First-principles data

tetragonal TmCu2Si2 (space group I4/mmm) was studied in r2SCAN meta-GGA, where its volume-normalized absorption cross section of a small nanosphere in water (400–700 nm) equals 15 μm²/μm³ and its volume-normalized absorption cross section of a small nanosphere in water (700–1350 nm) equals 6.3 μm²/μm³.
monoclinic Ti2Pd3Au4 (space group C2/m) was studied in r2SCAN meta-GGA, where its volume-normalized absorption cross section of a small nanosphere in water (400–700 nm) equals 8.0 μm²/μm³ and its volume-normalized absorption cross section of a small nanosphere in water (700–1350 nm) equals 3.6 μm²/μm³.
hexagonal Ca3PtGa3Sn2 (space group P-62m) was studied in r2SCAN meta-GGA, where its volume-normalized absorption cross section of a small nanosphere in water (400–700 nm) equals 17 μm²/μm³ and its volume-normalized absorption cross section of a small nanosphere in water (700–1350 nm) equals 3.6 μm²/μm³.
monoclinic LaNiZn (space group C2/m) was studied in r2SCAN meta-GGA, where its volume-normalized absorption cross section of a small nanosphere in water (400–700 nm) equals 17 μm²/μm³ and its volume-normalized absorption cross section of a small nanosphere in water (700–1350 nm) equals 4.9 μm²/μm³.
Within r2SCAN meta-GGA, orthorhombic Sc2Ag4Zn5 (space group Fmmm) is found to have a volume-normalized absorption cross section of a small nanosphere in water (400–700 nm) of 21 μm²/μm³ and a volume-normalized absorption cross section of a small nanosphere in water (700–1350 nm) of 4.6 μm²/μm³.
Within r2SCAN meta-GGA, Nb3MoGa2C2 (space group P3m1) is found to have a volume-normalized absorption cross section of a small nanosphere in water (400–700 nm) of 11 μm²/μm³ and a volume-normalized absorption cross section of a small nanosphere in water (700–1350 nm) of 5.5 μm²/μm³.
Within r2SCAN meta-GGA, orthorhombic Sc3NiSi2 (space group Pnma) is found to have a volume-normalized absorption cross section of a small nanosphere in water (400–700 nm) of 19 μm²/μm³ and a volume-normalized absorption cross section of a small nanosphere in water (700–1350 nm) of 5.3 μm²/μm³.
LiPt (space group P-6m2) was studied in r2SCAN meta-GGA, where its volume-normalized absorption cross section of a small nanosphere in water (400–700 nm) equals 18 μm²/μm³ and its volume-normalized absorption cross section of a small nanosphere in water (700–1350 nm) equals 4.3 μm²/μm³.
Within r2SCAN meta-GGA, monoclinic Ca3Ni2Sn3 (space group C2/m) is found to have a volume-normalized absorption cross section of a small nanosphere in water (400–700 nm) of 23 μm²/μm³ and a volume-normalized absorption cross section of a small nanosphere in water (700–1350 nm) of 7.0 μm²/μm³.
tetragonal NbCu3Zn2 (space group P4/mmm) was studied in r2SCAN meta-GGA, where its volume-normalized absorption cross section of a small nanosphere in water (400–700 nm) equals 20 μm²/μm³ and its volume-normalized absorption cross section of a small nanosphere in water (700–1350 nm) equals 2.9 μm²/μm³.
Within r2SCAN meta-GGA, tetragonal YCu4Au8 (space group I4/mmm) is found to have a volume-normalized absorption cross section of a small nanosphere in water (400–700 nm) of 23 μm²/μm³ and a volume-normalized absorption cross section of a small nanosphere in water (700–1350 nm) of 2.6 μm²/μm³.
Within r²SCAN+rVV10, rhombohedral GdI (space group R-3m) is found to have a volume-normalized absorption cross section of a small nanosphere in water (400–700 nm) of 14 μm²/μm³ and a volume-normalized absorption cross section of a small nanosphere in water (700–1350 nm) of 5.0 μm²/μm³.
orthorhombic Mg5Ag2 (space group Ibam) was studied in r2SCAN meta-GGA, where its volume-normalized absorption cross section of a small nanosphere in water (400–700 nm) equals 10 μm²/μm³ and its volume-normalized absorption cross section of a small nanosphere in water (700–1350 nm) equals 2.3 μm²/μm³.
cubic La4AgGa12 (space group Im-3m) was studied in r2SCAN meta-GGA, where its volume-normalized absorption cross section of a small nanosphere in water (400–700 nm) equals 13 μm²/μm³ and its volume-normalized absorption cross section of a small nanosphere in water (700–1350 nm) equals 3.6 μm²/μm³.
cubic MnFeCoSi (space group F-43m) was studied in r2SCAN meta-GGA, where its volume-normalized absorption cross section of a small nanosphere in water (400–700 nm) equals 6.9 μm²/μm³ and its volume-normalized absorption cross section of a small nanosphere in water (700–1350 nm) equals 4.2 μm²/μm³.
monoclinic Mg3Zn2Ga4 (space group C2/m) was studied in r2SCAN meta-GGA, where its volume-normalized absorption cross section of a small nanosphere in water (400–700 nm) equals 7.6 μm²/μm³ and its volume-normalized absorption cross section of a small nanosphere in water (700–1350 nm) equals 3.3 μm²/μm³.
tetragonal MgPd5Te (space group P4/mmm) was studied in r2SCAN meta-GGA, where its volume-normalized absorption cross section of a small nanosphere in water (400–700 nm) equals 17 μm²/μm³ and its volume-normalized absorption cross section of a small nanosphere in water (700–1350 nm) equals 2.5 μm²/μm³.
trigonal Rh3Ge2 (space group P-3m1) was studied in r2SCAN meta-GGA, where its volume-normalized absorption cross section of a small nanosphere in water (400–700 nm) equals 14 μm²/μm³ and its volume-normalized absorption cross section of a small nanosphere in water (700–1350 nm) equals 6.6 μm²/μm³.
orthorhombic CaRu2GeN (space group Cmcm) was studied in r2SCAN meta-GGA, where its volume-normalized absorption cross section of a small nanosphere in water (400–700 nm) equals 14 μm²/μm³ and its volume-normalized absorption cross section of a small nanosphere in water (700–1350 nm) equals 5.8 μm²/μm³.
Sc2TiCu (space group P4/mmm) was studied in r2SCAN meta-GGA, where its volume-normalized absorption cross section of a small nanosphere in water (400–700 nm) equals 22 μm²/μm³ and its volume-normalized absorption cross section of a small nanosphere in water (700–1350 nm) equals 5.3 μm²/μm³.
Within r²SCAN+rVV10, AuSn2Te (space group R3m) is found to have a volume-normalized absorption cross section of a small nanosphere in water (400–700 nm) of 12 μm²/μm³ and a volume-normalized absorption cross section of a small nanosphere in water (700–1350 nm) of 2.9 μm²/μm³.
hexagonal TiNb2Zn6 (space group P6/mmm) was studied in r2SCAN meta-GGA, where its volume-normalized absorption cross section of a small nanosphere in water (400–700 nm) equals 18 μm²/μm³ and its volume-normalized absorption cross section of a small nanosphere in water (700–1350 nm) equals 4.9 μm²/μm³.
monoclinic Co2TaTe6 (space group C2/m) was studied in r²SCAN+rVV10, where its volume-normalized absorption cross section of a small nanosphere in water (400–700 nm) equals 14 μm²/μm³ and its volume-normalized absorption cross section of a small nanosphere in water (700–1350 nm) equals 3.8 μm²/μm³.
Within r2SCAN meta-GGA, orthorhombic ZrTaP (space group Pnma) is found to have a volume-normalized absorption cross section of a small nanosphere in water (400–700 nm) of 13 μm²/μm³ and a volume-normalized absorption cross section of a small nanosphere in water (700–1350 nm) of 4.6 μm²/μm³.